Calculated properties

We ran r²SCAN+rVV10 on AlY<sub>2</sub>Te (Cmcm) and found that its density is 5.11 g/cm³, its energy above competing phases is -18 meV/atom, its cohesive energy is 4.81 eV/atom and its states at Fermi level is 0.60 per eV per atom.
When Cd<sub>3</sub>MgSe<sub>4</sub> (P-43m) is calculated with r²SCAN+rVV10, the density is 5.06 g/cm³, the energy above competing phases is 8 meV/atom and the cohesive energy is 2.98 eV/atom.
We ran r²SCAN+rVV10 on ZrSr<sub>3</sub>O<sub>5</sub> (I4/mcm) and found that its density is 5.04 g/cm³, its energy above competing phases is 223 meV/atom and its cohesive energy is 6.05 eV/atom.
When Y4As3Se (I4/mmm) is calculated with r²SCAN+rVV10, the density is 5.66 g/cm³, the energy above competing phases is 1 meV/atom, the cohesive energy is 5.60 eV/atom and the states at Fermi level is 0.21 per eV per atom.
When MgHf3Pt2 (Fd-3m) is calculated with r²SCAN, the density is 13.79 g/cm³, the energy above competing phases is 89 meV/atom, the cohesive energy is 6.12 eV/atom and the states at Fermi level is 0.80 per eV per atom.
When VGe2 (P6222) is calculated with r²SCAN, the density is 7.52 g/cm³, the energy above competing phases is 95 meV/atom, the cohesive energy is 4.27 eV/atom and the states at Fermi level is 0.38 per eV per atom.
When Zn<sub>7</sub>WGe<sub>8</sub>As<sub>12</sub>P<sub>4</sub> (P1) is calculated with r²SCAN, the density is 5.30 g/cm³, the energy above competing phases is 101 meV/atom and the cohesive energy is 3.19 eV/atom.
We ran r²SCAN on PbTl<sub>5</sub> (Cmmm) and found that its density is 11.27 g/cm³, its energy above competing phases is 8 meV/atom, its cohesive energy is 2.21 eV/atom and its states at Fermi level is 0.40 per eV per atom.